| compound | space group | method | density-of-states ratio g(EF)/⟨g(E)⟩ (average taken on the fuller side) | electronic density of states (DOS) averaged over the fuller side [per eV per atom] |
|---|---|---|---|---|
| LiMg2Pt | Fm-3m | DFT-r2SCAN | 1.14 | 0.31 |
| ScW7 | Im-3m | DFT-r2SCAN | 0.63 | 0.98 |
| C15 HfW2 | Fd-3m | DFT-r2SCAN | 0.32 | 1.12 |
| Li2PtGa | F-43m | DFT-r2SCAN | 1.15 | 0.29 |